First-principles data

Cl_O in a-InGaZnO4 (cooling rate 270 K/ps), O site, original bond lengths Ga–O 1.84 Å, Zn–O 2.05 and 2.18 Å, In–O 2.14 Å, EF at the CBM, referenced to ½Cl2 and ½O2 / HISS (remark: a learned potential made the glass; not checked against measurements; one site in one model; includes a lasting rearrangement of the glass) / E^f (q = +1) 2.72 eV
In-Ga-Zn oxide (amorphous, 2:1:1 metal atomic ratio), O atom (neighbours Ga at 1.90 Å (which has 4 O), In at 2.11 Å (5 O), In at 2.21 Å (6 O), Zn at 2.25 Å (5 O); 3.72 Å from the defect) at an O vacancy (charge 0; the missing O was bonded to 2 In, 1 Ga and 1 Zn; nearest metals Ga at 2.2 Å, Zn at 2.2 Å, In at 2.3 Å, In at 2.6 Å and In at 3.0 Å) / LAK with a full core hole on r2SCAN geometries (remark: such values missed their lab check; a learned potential made the glass; includes a lasting rearrangement of the glass) / O K-edge XAS onset shift vs. the same atom in the defect-free structure 0.36 eV / E_centroid(with defect) − E_centroid(without defect) for the same atom's O K-edge absorption -0.12 eV
In-Ga-Zn oxide (amorphous, 2:3:1 metal atomic ratio), O atom (bonded to 3 Ga; 3.32 Å from the defect) at interstitial H (charge -1; as H on metal; nearest metals In at 1.7 Å, Zn at 2.7 Å, Zn at 2.9 Å, Ga at 3.3 Å and Ga at 3.8 Å) / r2SCAN (remark: not checked against measurements; a learned potential made the glass; usually not the lowest form at this charge; includes a lasting rearrangement of the glass; without the cell's charged background, about 0.2 eV higher per unit of positive charge; with the core hole its sign may differ) / O 1s BE shift (initial state only) vs. mean O BE of the defect-free film 0.28 eV / initial-state chemical shift of the O 1s XPS binding energy from the same atom's defect-free value -0.01 eV
monoclinic ZrO2 (space group P21/c), Cl on O's site next to Sr on Zr's site, charge +3, on the O site with 3 Zr at 2.05 to 2.16 Å, atom: Cl with 4 O at 1.71 to 2.11 Å, 3 Zr at 2.55 to 3.11 Å and 1 Sr at 3.09 Å, part of the defect / r2SCAN / Cl Bader charge q (ground state) 0.78 e